PBEsol+SOC predicts that Cd substituting for Sb in AmSb (space group R-3m) (1 in 14) (remark: doubtful) has a DOS within ~0.4 eV of EF of 2.067 states/eV per atom.
r²SCAN+SOC gives tetragonal Y5Ag (space group P4/mmm) a DOS within ~0.4 eV of EF of 1.455 states/eV per atom.
r2SCAN predicts that monoclinic Ba8Au2P (space group C2/m) has a DOS within ~0.4 eV of EF of 1.079 states/eV per atom.
r²SCAN+SOC predicts that a neutral Ge interstitial in BaGa2Ge2 (space group Cmcm) (30-atom cell) has a DOS within ~0.4 eV of EF of 0.200 states/eV per atom.
r²SCAN+SOC predicts that a neutral W vacancy (V_W) in orthorhombic Ta5W (space group Cmmm) (24-atom supercell) has a DOS within ~0.4 eV of EF of 1.112 states/eV per atom.
HSE06 predicts that orthorhombic V3GaC (space group Cmcm) has a DOS within ~0.4 eV of EF of 0.418 states/eV per atom.
r2SCAN gives Ta6Ga5 (space group P63/mmc) a DOS within ~0.4 eV of EF of 0.388 states/eV per atom.
PBEsol gives an In dopant on a Pd site (In_Pd) in trigonal PdSnF6 (space group P-31c) (1-in-6 replacement) a DOS within ~0.4 eV of EF of 0.502 states/eV per atom.